An O atom (bonded to 4 In; 2.76 Å from the defect) at an O vacancy holding one H (charge +1; as H on metal; the missing O was bonded to 2 In, 1 Ga and 1 Zn; nearest metals Zn at 2.0 Å, In at 2.1 Å, Ga at 2.3 Å, In at 2.5 Å and Zn at 3.2 Å) in amorphous phase of In-Ga-Zn-O with 3:1:2 cation stoichiometry was studied in r2SCAN (remark: not checked against measurements; a learned potential made the glass; without the cell's charged background, about 0.2 eV higher per unit of positive charge; with the core hole its sign may differ), where its initial-state ΔBE(O 1s) vs. the O mean in the defect-free film equals -0.15 eV and its O 1s BE shift (initial state only, same atom, defective minus pristine) equals 0.15 eV.